## orthorhombic Ga₇Mn₅Sc in Imm2, No. 44
r2SCAN results
remark: metallic, and in good metals electrons carry most of the heat
bulk over shear modulus: 1.65
longitudinal sound speed: 4.60 km/s
transverse sound speed: 2.66 km/s
mean sound speed: 2.95 km/s
Debye temperature: 354 K
minimum lattice thermal conductivity: 0.89 W/(m K)